First-principles data

Ce2 Cu1 In1 Pt1 (space group Pmc2₁)
functional: r2SCAN
average distance between Cu and its 9 nearest neighbours: 2.959 Å

Ce4 Cu1 In2 Pt3 (space group Amm2)
functional: r2SCAN
average distance between Cu and its 9 nearest neighbours: 2.971 Å